DFT results

Sn3AsTe2 (C2/m); r²SCAN; lattice constant a 13.94 Å; lattice constant b 6.102 Å; lattice constant c 4.319 Å; density 6.524 g/cm³; mean distance to the nearest neighbour 2.979 Å; β of the conventional cell 108.0 °
Y$_3$NO$_3$ (R$\bar{3}$m), $\mathrm{C_{N}}$ center, 1 out of 4; r²SCAN; lattice constant a 6.798 Å; lattice constant c 16.65 Å; mean distance from the doped site to its 4 nearest neighbours 2.371 Å; change in volume per atom 0.881 %
CaZn$_2$Ga$_3$ (P6/mmm), $\mathrm{Ni_{Zn}}$ center, 1 out of 12; r²SCAN; lattice constant a 5.562 Å; lattice constant c 4.097 Å; mean distance from the doped site to its 6 nearest neighbours 2.508 Å; change in volume per atom -1.613 %
Zr$_6$FeNi (Fmmm); GGA-PBEsol; lattice constant a 6.399 Å; lattice constant b 6.397 Å; lattice constant c 14.69 Å; density 7.311 g/cm³; mean distance to the nearest neighbour 2.828 Å; mean distance from Zr to its 4 nearest neighbours 2.858 Å
ordered PbSe$_{0.5}$Te$_{0.5}$ (P4/mmm), $\mathrm{Br_{Se}}$ center (site 1 of 2), 1 out of 6; r²SCAN; lattice constant a 4.531 Å; lattice constant c 19.09 Å; mean distance from the doped site to its 6 nearest neighbours 3.218 Å; change in volume per atom 1.129 %
pyrite-type GeN$_2$, $\mathrm{F_{N}}$ center, 1 out of 16; r²SCAN; lattice constant a 4.708 Å; mean distance from the doped site to its nearest neighbour 2.024 Å; change in volume per atom 1.942 %
LiTiIrSi (F$\bar{4}$3m), $\mathrm{Ca_{Li}}$ center, 1 out of 16; r²SCAN; lattice constant a 5.984 Å; mean distance from the doped site to its 8 nearest neighbours 2.690 Å; change in volume per atom 1.442 %
BaPdI$_4$O$_{12}$ (P1); HSE06; lattice constant a 5.964 Å; lattice constant b 7.444 Å; lattice constant c 8.154 Å
cubic Sc2O3 (Ia-3), Gd substituting for Sc (site 1 of 2), 1 in 16; GGA-PBEsol; lattice constant a 9.847 Å; mean distance from the doped site to its 6 nearest neighbours 2.255 Å; change in volume per atom 1.805 %
Nb$_{10}$Ge$_7$ (P$\bar{3}$1m); r²SCAN; lattice constant a 7.807 Å; lattice constant c 5.390 Å; density 8.390 g/cm³; mean distance to the nearest neighbour 2.624 Å; shortest distance between two atoms 2.520 Å
Cu2BrCl3 (Pm); r2SCAN+D3(BJ); lattice constant a 6.909 Å; lattice constant b 3.351 Å; lattice constant c 6.606 Å; density 3.904 g/cm³; mean distance to the nearest neighbour 2.305 Å; mean distance from Cu to its 4 nearest neighbours 2.316 Å
Sr$_3$BiS$_4$ (I4/mmm); r²SCAN; lattice constant a 6.066 Å; lattice constant c 11.87 Å; density 4.563 g/cm³; mean distance to the nearest neighbour 2.956 Å; shortest distance between two atoms 2.921 Å
Zn$_2$Si (Fm$\bar{3}$m); r²SCAN; lattice constant a 5.841 Å; density 5.295 g/cm³; mean distance to the nearest neighbour 2.529 Å; mean distance from Zn to its 4 nearest neighbours 2.529 Å
ordered GaSe$_{0.25}$S$_{0.75}$ (P$\bar{6}$m2), $\mathrm{Pb_{Ga}}$ center (site 4 of 4), 1 out of 24; r2SCAN+D3(BJ); lattice constant a 3.655 Å; lattice constant c 31.42 Å; mean distance from the doped site to its 4 nearest neighbours 2.715 Å; change in volume per atom 1.917 %
ordered CuIn$_{0.5}$Al$_{0.5}$S$_{1.5}$Se$_{0.5}$ (P1); r²SCAN; lattice constant a 5.474 Å; lattice constant b 5.479 Å; lattice constant c 6.693 Å
ordered Cs$_{0.5}$Rb$_{1.5}$KBi (P3m1); HSE06; lattice constant a 6.318 Å; lattice constant c 11.71 Å
KNaCdPbS$_4$ (C2); r²SCAN; lattice constant a 10.02 Å; lattice constant b 8.784 Å; lattice constant c 7.080 Å; density 3.847 g/cm³; mean distance to the nearest neighbour 2.629 Å; mean distance from Pb to its 4 nearest neighbours 2.495 Å
SrCo2GeP (I4mm), Pb substituting for Ge, 1 in 5; r²SCAN; lattice constant a 3.787 Å; lattice constant c 12.29 Å; mean distance from the doped site to its 4 nearest neighbours 2.557 Å; change in volume per atom 2.777 %
W2MoS6 (P1); r2SCAN+D3(BJ); lattice constant a 3.170 Å; lattice constant b 7.181 Å; lattice constant c 7.849 Å
Hf$_3$Cr$_2$C$_2$N$_3$ (R3m), $\mathrm{S_{N}}$ center (site 1 of 3), 1 out of 12; GGA-PBEsol; lattice constant a 3.171 Å; lattice constant c 36.91 Å; mean distance from the doped site to its 6 nearest neighbours 2.422 Å; change in volume per atom 2.526 %
LiHTe (Pmc21), P substituting for Te (site 2 of 2), 12.5% P; GGA-PBEsol (remark: doubtful); lattice constant a 6.685 Å; lattice constant b 4.389 Å; change in volume per atom -6.542 %
InGa3Al4P8 (P1), Pb substituting for Ga (site 2 of 3), 1 in 6; r²SCAN; lattice constant a 3.943 Å; lattice constant b 8.799 Å; lattice constant c 10.42 Å; mean distance from the doped site to its 4 nearest neighbours 2.663 Å; change in volume per atom 2.699 %
MgFeSn$_2$O$_6$ (R3); r²SCAN; lattice constant a 5.295 Å; lattice constant c 14.14 Å
Ta$_4$MoSe$_{10}$ (Cm), $\mathrm{Bi_{Ta}}$ center (site 3 of 4), 1 out of 12; r2SCAN+D3(BJ); lattice constant a 5.992 Å; lattice constant b 3.459 Å; lattice constant c 32.22 Å; mean distance from the doped site to its 6 nearest neighbours 2.843 Å; change in volume per atom 2.459 %